1. dhcp Pd, +3% (0001) biaxial strain: DFT-PBE density of states within about 0.2 eV of the Fermi level 2.324 states/eV per atom, energy relative to the unstrained cell 19.20 meV/atom, mean in-plane stress, positive in tension 6.183 GPa